Computed values

HSE06 predicts that chalcopyrite CuBSe$_{2}$ (space group I$\bar{4}$2d, tetragonal) has a calculated E$_{gap}$ of 2.39 eV.
r²SCAN+U+rVV10 gives Ga2TiI8 (space group C2/m) an atomic volume of 39.1 Å^3/atom.